Q: What does PBE+D3(BJ) give for MgSn2O3 in P21/m (+2.4% uniaxial strain along [010])?
A: The longest Mg bond length in the first coordination shell is 2.060 angstrom and the ⟨ε⊥⟩ is -1.071 %.